Simulation summary

Si2Cl6(ads) → 2 SiCl3(ads) on Mo3Si(110) with Si termination | harmonic transition-state theory on rev-vdW-DF2 (remark: this method missed its lab check on barriers; only an estimate, as no saddle converged) | log10 k_f(200 °C) in s⁻¹: 12.7 | log10 k_f(300 °C) in s⁻¹: 12.8 | log10 k_f(400 °C) in s⁻¹: 12.9 | log10 of the reverse rate coefficient in s⁻¹ per surface site at 300 °C, for unit coverages of the reacting species: -5.2 | log10 of the reactive uptake coefficient per gas-surface collision at T = 300 °C: -0.1
Be–Bi pair (neutral atoms, isolated), lowest-lying state found, rV(r)/(Z_1Z_2) in atomic units | scalar-relativistic r2SCAN (remark: not checked against measurements) | interatomic screening function at 0.15 Å separation: 0.299 | interatomic screening function at 0.2 Å separation: 0.223 | interatomic screening function at 0.25 Å separation: 0.174 | interatomic screening function at 0.3 Å separation: 0.138 | interatomic screening function at 0.35 Å separation: 0.111 | interatomic screening function at 0.4 Å separation: 0.0895
beta-Ga2O3 (C2/m), Ge migration by the interstitial mechanism, path: the lowest for long-range travel along one line, charge +2 | r²SCAN (remark: a rival form or path lies close; not checked against measurements) | energy barrier to migration with the cell volume changed hydrostatically by -1.5%: 0.786 eV | energy barrier to migration with the cell volume changed hydrostatically by +1.5%: 0.859 eV | migration barrier E_m (ε_biaxial = -2%, (001) plane): 0.632 eV | migration barrier E_m (ε_biaxial = +2%, (001) plane): 0.987 eV | diffusion barrier under uniaxial [100] loading, strain -1%: 0.826 eV | diffusion barrier under uniaxial [100] loading, strain +1%: 0.823 eV
amorphous InGaZnO4, O atom (bonded to 1 In and 2 Ga; 3.44 Å from the defect) at an O vacancy holding one H (charge +1; as H on metal; the missing O was bonded to 3 In and 1 Zn; nearest metals Zn at 1.8 Å, In at 2.2 Å, In at 2.3 Å, In at 2.5 Å and Zn at 3.0 Å) | HSE06 on r2SCAN geometries (remark: such values missed their lab check; a learned potential made the glass) | ¹⁷O C_Q: 4.63 MHz
GeAsSe (Pnna), B at an interstitial site (B_i), μ_i = μ_i(pure element) for every species | HSE (remark: a lower state may be missing; the guest may have taken a host atom's site; not checked against measurements) | E_form (E_F at midgap): 2.01 eV | energetically most favorable charge state, Fermi level halfway between VBM and CBM: 1 e | defect formation energy at the valence band maximum (q = +1): 0.86 eV
Sc-substituted polar orthorhombic Hf0.5Zr0.5O2 with Sc on 6.25% of cation sites, having compensating vacancies on 1.56% and uncompensated vacancies on 3.12% of its O sites, stress-free, single Hf15Zr15Sc2O61 special quasirandom structure, collective polarization reversal through the Pbcm intermediate with oxygen crossing the cation planes | r2SCAN+rVV10 (remark: this method missed its lab check; real films switch at far lower fields) | homogeneous-switching coercive field from the path's steepest slope, forward: 15.4 MV/cm | intrinsic coercive field from the maximum slope of the switching path, backward: 14.6 MV/cm
Σ5 (310)[001] symmetric tilt grain boundary in C11b WSi2 | r²SCAN | smallest distance between two Si atoms: 2.45 angstrom | smallest distance between an silicon atom and any tungsten atom: 2.49 angstrom | smallest distance between two W atoms: 3.09 angstrom
monoclinic (P21/c) ZrO2 with Ce on 12.5% of the cation sites, with the dopants filling adjacent cation planes in turn, normal to the polar phase's b axis, stress-free, Zr28Ce4O64 cell | HSE (remark: not checked against measurements) | tr(ε_∞)/3: 4.63